DFT results

[HSE06] CuAu-type As2GaIn, vacancy–Zn complex (v_{Ga}–Zn_{Ga}), an ordered alloy (remark: Zn_Ga–v_Ga(-2) is lower with its parts further apart; the host may rearrange around Zn_Ga–v_Ga(-2); Zn_Ga–v_Ga can rearrange into a lower defect; at or just beyond a band edge in HSE06): (-2/-3) thermodynamic transition level above the valence band edge = 0.64 eV, (-2/-3) thermodynamic transition level below the conduction band edge = -0.01 eV
[r2SCAN with HSE06 band edges] β-magnesium pyrovanadate, F substituting for O, site 2i at 0.13 0.46 0.79: (+1/0) thermodynamic transition level above the valence band edge = 2.78 eV, (+1/0) thermodynamic transition level below the conduction band edge = 1.53 eV, (0/-1) thermodynamic transition level above the valence band edge = 4.18 eV, (0/-1) thermodynamic transition level below the conduction band edge = 0.14 eV
[HSE06] orthorhombic zinc germanium dinitride [Pna21, orthorhombic], antisite N on the Ge sublattice: (+1/0) thermodynamic transition level above the valence band edge = 1.93 eV, (+1/0) thermodynamic transition level below the conduction band edge = 1.32 eV, (0/-1) thermodynamic transition level above the valence band edge = 2.49 eV, (0/-1) thermodynamic transition level below the conduction band edge = 0.76 eV
[HSE06] Zn2TeSe [Cm], F on Te's site, site 2a at 0.43 0 0.8: (+1/-1) thermodynamic transition level above the valence band edge = 1.53 eV, (+1/-1) thermodynamic transition level below the conduction band edge = 0.57 eV
[HSE06] monoclinic hafnium zirconate (HfZrO4) [Pc, monoclinic], Ti–Al complex (Ti_{Hf}–Al_{Hf}), an ordered alloy (remark: Al_Hf–Ti_Hf can rearrange into a lower defect): (0/-1) thermodynamic transition level above the valence band edge = 1.06 eV, (0/-1) thermodynamic transition level below the conduction band edge = 4.52 eV, (-1/-2) thermodynamic transition level above the valence band edge = 3.92 eV, (-1/-2) thermodynamic transition level below the conduction band edge = 1.66 eV, (-2/-3) thermodynamic transition level above the valence band edge = 5.21 eV, (-2/-3) thermodynamic transition level below the conduction band edge = 0.37 eV
[r2SCAN+rVV10 with HSE06 band edges] Hg3ZnS4 [P-43m], S on Zn's site: (+2/+1) thermodynamic transition level above the valence band edge = 0.34 eV, (+2/+1) thermodynamic transition level below the conduction band edge = 0.71 eV, (+1/0) thermodynamic transition level above the valence band edge = 0.64 eV, (+1/0) thermodynamic transition level below the conduction band edge = 0.41 eV
[DD-RSH-CAM] InAlO3 [P63/mmc], Si on Al's site: (+1/0) thermodynamic transition level above the valence band edge = 5.50 eV, (+1/0) thermodynamic transition level below the conduction band edge = 0.04 eV
[HSE06] wurtzite aluminium nitride [P63mc, hexagonal], Hf–C complex (Hf_{Al}–C_{N}): (+3/+1) thermodynamic transition level above the valence band edge = 0.03 eV, (+3/+1) thermodynamic transition level below the conduction band edge = 5.57 eV, (+1/0) thermodynamic transition level above the valence band edge = 1.04 eV, (+1/0) thermodynamic transition level below the conduction band edge = 4.55 eV, (0/-1) thermodynamic transition level above the valence band edge = 5.59 eV, (0/-1) thermodynamic transition level below the conduction band edge = 0.01 eV
[r2SCAN+rVV10 with HSE06 band edges] tetragonal Mg2SeTe [I-42d, tetragonal], missing Te atom (remark: further charges may be stable): (+2/0) thermodynamic transition level above the valence band edge = 1.71 eV, (+2/0) thermodynamic transition level below the conduction band edge = 1.56 eV, (0/-1) thermodynamic transition level above the valence band edge = 3.06 eV, (0/-1) thermodynamic transition level below the conduction band edge = 0.21 eV
[r2SCAN+rVV10 with HSE06 band edges] Ba3InSe4Br [I4/mcm], N on Se's site: (0/-1) thermodynamic transition level above the valence band edge = 1.23 eV, (0/-1) thermodynamic transition level below the conduction band edge = 1.92 eV
[HSE06] monoclinic P2S6Zn [C2/c, monoclinic], N substituting for S, site 8f at 0.15 0.44 0.58 (remark: further charges may be stable): (0/-1) thermodynamic transition level above the valence band edge = 0.52 eV, (0/-1) thermodynamic transition level below the conduction band edge = 2.53 eV
[r2SCAN with HSE06 band edges] InAl2P3 [Cc], Co on In's site: (+1/0) thermodynamic transition level above the valence band edge = 0.31 eV, (+1/0) thermodynamic transition level below the conduction band edge = 2.01 eV, (0/-1) thermodynamic transition level above the valence band edge = 0.75 eV, (0/-1) thermodynamic transition level below the conduction band edge = 1.57 eV